trigonal InBaSiH (P3m1) by DD-RSH-CAM → calculated smallest direct gap 1.282 eV
rhombohedral Cd3BeS2Se2 (R3m), (10-10) plane strained biaxially by +0.5% by HSE06 → calculated smallest direct gap 1.774 eV
trigonal Al2SrC2 (P-3m1) by LMBJ → calculated smallest direct gap 2.002 eV
Si (C2/m), at 2 GPa by LDA (remark: doubtful: the gap is so narrow that the bands may be crossed or inverted) → calculated smallest direct gap 0.421 eV; vs expt.: Si (Fd-3m) at ambient pressure: smallest direct gap = 3.37 eV (298 K)